Computed values

According to transition-state theory on r²SCAN+rVV10, H2 adsorbed on a full inhibitor layer of octylphosphonic acid (bound by OctPO3H2 → PC8H18O3* + ½ H2; 5.4 per nm²) on clean tungsten (110) surface (A = 1.48 nm², P = 10 Pa) (remark: this method missed its lab check on layers' densities and losses) has a lg θeq for molecular adsorption at 250 °C, with no reactions considered of -8.9. At the transition-state theory on HSE06-D3(BJ)//r²SCAN+rVV10 level, RuO4 adsorbed on OCH3-terminated α-cristobalite SiO2(101) (4.9 OCH3/nm²) (A = 1.63 nm², P = 10 Pa) (remark: not checked against measurements) shows a lg θeq for molecular adsorption at 250 °C, with no reactions considered of -7.5.